DFT results

GeN [Pnnm] by r²SCAN => calculated band gap 1.35 eV